DFT results

compound, system, functional, remark, result
bare Ta(110), "surface Ta atom (bonded to 10 Ta, and to C and O of the adsorbate; 0.1 Å above the adsorbate-free surface's top heavy atom) beside intact adsorbed HCOOH, coverage 0.81 per nm²", r2SCAN ΔSCF on r2SCAN+rVV10 geometries, -, "binding energy of the Ta 4f7/2 photoemission line (zero at the Fermi level, calibrated using one measured line) 22.17 eV; Ta 4f7/2 BE shift from the substrate signal 0.60 eV; initial-state Ta 4f7/2 chemical shift referenced to the substrate signal 0.67 eV; core-hole screening contribution to the Ta 4f7/2 BE shift relative to the substrate signal -0.07 eV"
"bare θ-TaN(0001), ending in Ta", "surface Ta atom (bonded to H and 3 N; level with the adsorbate-free surface's top heavy atom; one of 3 alike) beside reacted iPrOH (split into C3H7O (on Ta) and H (on Ta)), coverage 1.12 per nm²", r2SCAN ΔSCF on r2SCAN+rVV10 geometries, "its lab check passed, but had no case like this; the surface is metastable, as it has a lower form; its calibration, in a metal, may not carry over; other products may be lower", "binding energy of the Ta 4f7/2 photoemission line (zero at the Fermi level, calibrated using one measured line) 22.67 eV"
β-Si₃N₄(0001) termination carrying 6.0 OH + 6.0 NH per nm², "Ta atom (in C10H31N5Ta, which has no bond to the surface; bonded to 5 N) of reacted Ta(NMe2)5 (turned into C10H31N5Ta (with H from the slab, with no bond to the surface)), adsorbed at an areal density of 0.67/nm²", r2SCAN ΔSCF on r2SCAN+rVV10 geometries, "its lab check passed, but had no case like this; the surface is metastable, as it has a lower form; its calibration, in a metal, may not carry over; other products may be lower; less sure for a transition metal in a compound", "Ta 4f7/2 core-level binding energy (CLBE, from the surface's pre-adsorption vacuum level, aligned to one measured peak) 30.96 eV"